First-principles data

We ran PET-OMat-S (machine-learned potential) on HfIr<sub>3</sub> (Pm-3m) and found that its frequency of the lowest Γ-point optical mode (negative values denote imaginary frequencies) is 123.5 cm-1.

We ran DFT (r2SCAN) on Sr<sub>2</sub>Ag<sub>2</sub>SeTeF<sub>2</sub> (P4mm) and found that its frequency of the lowest Γ-point optical mode (negative values denote imaginary frequencies) is 46.85 cm-1.